DFT (PBEsol) predicts that CaAg₂ in Imma (-3% isotropic strain within the (010) plane) (remark: without LO-TO splitting) has a highest zone-center phonon frequency of 188 cm⁻¹.